{"formula": "amorphous-phase InGaZnO4", "case": "O atom (bonded to 2 In, 1 Ga and 1 Zn; 2.82 Å from the defect) at interstitial H (charge -1; as a hydroxyl; nearest metals Zn at 2.2 Å, Zn at 2.3 Å, Ga at 2.4 Å, In at 2.7 Å and In at 3.0 Å)", "xc": "r²SCAN", "remark": "such values missed their lab check; a learned potential made the glass; it may ionize in a larger cell; metals trap two of the electrons, and in HSE06 such forms are almost never as stable as charge +1; includes a lasting rearrangement of the glass", "C_Q(¹⁷O) [MHz]": 3.65, "η_Q": 0.37}
{"formula": "(11-20) 180° domain wall in wurtzite AlP", "case": "polarity boundary, armchair orientation", "xc": "r2SCAN+rVV10", "remark": "not checked against measurements; small changes of the gap are unreliable", "calculated band-gap energy (of a single domain, on the supercell's k-mesh) [eV]": 2.46, "calculated band-gap energy (with the walls, on the supercell's k-mesh) [eV]": 2.46, "VBM shift relative to a single domain [eV]": 0.01, "conduction band edge relative to a single domain's [eV]": 0.01}